Computed values

| formula | functional | remark | log10 of the forward rate constant in s⁻¹ (200 °C) | log10 of the forward rate constant in s⁻¹ (300 °C) | log10 of the forward rate constant in s⁻¹ (400 °C) | log10 of the backward rate constant in s⁻¹ (300 °C, per site at unit coverages) |
|---|---|---|---|---|---|---|
| surface decomposition of CH3CH* to CH2CH* + H* on the Al termination of θ-CuAl2(001) | harmonic transition-state theory on r2SCAN+rVV10//rev-vdW-DF2 | the same calculation in rev-vdW-DF2 missed its lab check on barriers | -1.2 | 1.2 | 2.8 | 3.6 |